According to optB88-vdW on rev-vdW-DF2 geometries, an ordered monolayer of the sulfonic acid C18H38O3S (R-SO3H → RSO3* + ½ H2, R = octadecyl) on unmodified copper (100) (grafting density 5.26 molecules/nm², 2 per simulation cell) (remark: this kind of calculation missed its lab check; such changes were mostly too negative; noisy by about 0.05 eV) has a change in work function on coating of -0.59 eV.
According to r2SCAN+rVV10 on rev-vdW-DF2 geometries, an ordered monolayer of the thiol C11H22S (R-SH → RS* + H*, R = undec-10-enyl, H* on a surface anion) on bare α-Al2O3(0001) (5.11 molecules per nm², 1 per cell) (remark: this kind of calculation missed its lab check; such changes were mostly too negative) has a change in work function on coating (the step in the vacuum level, with no band bending) of 0.99 eV.
At the BEEF-vdW on rev-vdW-DF2 geometries level, an ordered monolayer of the thiol C6H5F9S (R-SH → RS* + H*, R = 1H,1H,2H,2H-perfluorohexyl, H* on a surface anion) on bare monoclinic HfO2(-111) (3.44 molecules per nm², 3 per cell) (remark: this kind of calculation missed its lab check; such changes were mostly too negative; protons moved, so the layer isn't quite the equation's product) shows a change in work function on coating (the step in the vacuum level, with no band bending) of 0.24 eV.
At the r2SCAN+rVV10 on rev-vdW-DF2 geometries level, an ordered monolayer of the phosphonic acid C12H11O3P (R-PO(OH)2 → RPO3H* + ½ H2, R = biphenyl-4-yl) on unmodified tungsten (110) (grafting density 3.54 molecules/nm², 1 per simulation cell) (remark: this kind of calculation missed its lab check; such changes were mostly too negative) shows a change in work function on coating of -2.34 eV.
According to optB88-vdW on rev-vdW-DF2 geometries, an ordered monolayer of the thiol C12H26S (R-SH → RS* + ½ H2, R = dodecyl) on unmodified molybdenum (110) (grafting density 4.77 molecules/nm², 1 per simulation cell) (remark: this kind of calculation missed its lab check; such changes were mostly too negative; noisy by about 0.05 eV) has a change in work function on coating of -1.99 eV.
At the optB88-vdW on rev-vdW-DF2 geometries level, an ordered monolayer of the silanetriol C11H26O3Si (O-H* + R-Si(OH)3 → O-Si(OH)2R* + H2O, R = undecyl) on silanol-terminated alpha-quartz SiO₂(0001) (9.7 OH nm⁻², all geminal) (grafting density 3.25 molecules/nm², 2 per simulation cell) (remark: this kind of calculation missed its lab check; such changes were mostly too negative; the silanes aren't cross-linked; includes a rearrangement of the surface) shows a change in work function on coating (the step in the vacuum level, with no band bending) of -0.31 eV.